First-principles data

1. wurtzite ZnO (P63mc), +2.25% biaxial strain in the (0001) plane, other dimensions held: GGA-PBE hole effective mass m$_h$* harmonically averaged over directions 0.376 m₀, strain energy 10.68 meV atom⁻¹, average of the two in-plane principal stresses (tension taken as positive) 6.019 GPa [experiment: unstrained ZnO (P63mc): hole mass = 0.59 m_e (overall value)]
2. luzonite-type In$_{0.25}$Ga$_{0.75}$P: LAK computed energy band gap 1.87 eV